Computed values

r²SCAN+rVV10 run on orthorhombic VTl₃O₄ [Imm2] finished: enthalpy of formation = -1.7 eV per atom
r²SCAN+U run on monoclinic MoSrO₃ [P2₁/m] finished: density ρ = 5.99 g/cm^3, signed distance to the hull of all other phases (positive above) = -40 meV per atom [experimental value: MoSrO3 (cubic perovskite, Pm-3m): density = 6.127 g/cm³ (theoretical density)]